Simulation summary

ScHfN₂ (R3̄m) by SG4 -> density of states within about 0.2 eV of the Fermi energy 0.220 states/eV per atom, average vF 8.822 10⁵ m/s, orientationally averaged unscreened plasma frequency 6.814 eV, ab-plane unscreened plasma frequency 6.764 eV, c-axis Drude plasma frequency 6.911 eV, direction-averaged ρλ 10.25 10⁻¹⁶ Ω m²
Nb₄Ru₂Mo₃ (P3̄m1) by DFT-PBEsol -> density of states within about 0.2 eV of the Fermi energy 0.646 states/eV per atom, shear modulus (VRH average) 102.7 GPa, VRH Young's modulus 270.9 GPa, C11 382.1 GPa, C12 179.4 GPa, C13 187.5 GPa
L12 PtNi₃, biaxial ε∥ = -1%, (110) plane by WC -> density of states within about 0.2 eV of the Fermi energy 1.643 states/eV per atom, average vF 2.520 10⁵ m/s, spin polarisation of the electronic states near the Fermi level -59.91 %, maximum local spin moment 0.688 μB
La₂IrRh (Fm3̄m) by DFT-r2SCAN -> density of states within about 0.2 eV of the Fermi energy 0.506 states/eV per atom, orientationally averaged unscreened plasma frequency 3.265 eV, direction-averaged ρλ 24.48 10⁻¹⁶ Ω m²
PdAgO₂ (Pmmm), biaxial ε∥ = +2%, (001) plane by DFT-PBEsol -> density of states within about 0.2 eV of the Fermi energy 0.389 states/eV per atom, average vF 3.458 10⁵ m/s, strain energy 4.859 meV/atom, ⟨σ∥⟩ (tension positive) 2.964 GPa
V₄GaSnC₂ (P6̄m2) by DFT-PBEsol -> density of states within about 0.2 eV of the Fermi energy 0.619 states/eV per atom, shear modulus (VRH average) 112.1 GPa, VRH Young's modulus 278.7 GPa, C11 322.3 GPa, C12 100.0 GPa, C13 119.7 GPa
Mo₃Rh₂Cu₃ (Amm2) by AM05 -> density of states within about 0.2 eV of the Fermi energy 1.081 states/eV per atom
ZrCuGa2 (P4/mmm), at 1.5 GPa by WC -> density of states within about 0.2 eV of the Fermi energy 0.355 states/eV per atom, average vF 5.978 10⁵ m/s
D022 TiAl₃ by HSE12s -> density of states within about 0.2 eV of the Fermi energy 0.340 states/eV per atom, average vF 6.077 10⁵ m/s
Ba2HgCu (R3m) by AM05 -> density of states within about 0.2 eV of the Fermi energy 0.742 states/eV per atom, average vF 4.323 10⁵ m/s, C44 1.49 GPa
Pt₂AgGa (P4/mmm) by AM05 -> density of states within about 0.2 eV of the Fermi energy 0.232 states/eV per atom, average vF 10.45 10⁵ m/s
HfCu₄Zn (F4̄3m) by LDA+U -> density of states within about 0.2 eV of the Fermi energy 0.194 states/eV per atom